Computed values

Task: estimate the r2SCAN+rVV10 result for the reaction [C2H3O2]* + MoF6 → F* + [C2H3O2]MoF5 at a full inhibitor layer of acetic acid (bound by AcOH + OH* → C2H3O2* + H2O; 3.4 per nm²) on a-SiO2 with a surface OH coverage of 4.1 per nm² (in-plane cell area 1.45 nm²) (remark: not checked against measurements; an unconfirmed saddle; one patch of a glass that a learned potential made; the slab has a lower form).
Answer: transition-state level, with the zero of energy at the separated reactants 0.73 eV and barrier height measured from the adsorbed state 1.26 eV